DFT results

With r2SCAN+rVV10, we obtain for TlAg2ReBr8 in P2/m a computed minimum vertical gap between the valence and conduction bands of 0.15 eV and a computed fundamental gap including spin–orbit effects of 0.12 eV.
With DFT (r2SCAN), we obtain for Li$_{2}$NpO$_{3}$ in No. 65 a computed minimum vertical gap between the valence and conduction bands of 1.26 eV and a computed fundamental gap including spin–orbit effects of 1.07 eV.